Formula	Symmetry	Method	Onset of strong absorption (10 per μm) [eV]	Reflectance at 589 nm [%]	Refractive index at 589 nm	Extinction coefficient at 589 nm	Refractive index at 193 nm	Extinction coefficient at 193 nm
PbCdSe2	Pmc2_1, no. 26	HSE06	2.966	22.44	2.800	0.000	1.647	1.674